{"compound": "Si(100)-(2×1), with one H on each dimer atom", "system": "reaction Si-H* + Hf(MeCp)2Me(OMe) → Si-Hf(MeCp)2Me* + MeOH (Hf(MeCp)2Me(OMe) = methoxo(methyl)bis(methylcyclopentadienyl)hafnium), 1.18 nm² cell", "method": "HSE06-D3(BJ)//r2SCAN+rVV10", "remark": "r2SCAN+rVV10 missed its lab check on barriers; a lower path may exist; the saddle may be that of another motion", "activation energy Ea referenced to the adsorbed state [eV]": 1.23, "energy of the transition state with respect to the separated reactants [eV]": 0.39}
{"compound": "amorphous SiO2 structure of typical density obtained via bond-switching moves", "system": "reaction Si-O + NH3 → Si-NH2 + H-O of one molecule with one Si-O bond, reaction at the bond whose TS lies lowest of those examined", "method": "PBE0-D3(BJ) on r2SCAN+rVV10 geometries", "remark": "barely checked against measurements; the glass is a bond-switching model; probably about 0.2 eV too low, to judge by coupled cluster on molecules", "energy barrier relative to the most stable pre-reaction complex at the bond [eV]": 1.05}